First-principles data

## CsCo2P2 (I4/mmm)
MACE-MPA-0 (machine-learned potential) results
lowest optical phonon at the zone centre (negative if imaginary): 35.11 cm⁻¹